We ran r2SCAN+rVV10 on IrAsSe (P2<sub>1</sub>3, #198) (remark: without LO-TO splitting) and found that its maximum zone-center phonon frequency (no LO-TO splitting) is 283 cm-1.